First-principles data

Formula  System  Functional  Zero-point correction to the activation barrier (from the adsorbed state) [eV]  Zero-point correction to the transition-state energy (relative to the separated reactants) [eV]  Zero-point correction to the adsorption energy before reaction [eV]  Zero-point correction to the reaction energy (from the separated reactants to the product) [eV]
otherwise Cl-covered Ge(001)-2×1  reaction NH3(g) → NH2* + H* (dissociative adsorption) at the two atoms of one dimer (bare Ge and bare Ge), 2.56 nm² cell  r2SCAN+rVV10  -0.21  -0.07  0.14  -0.04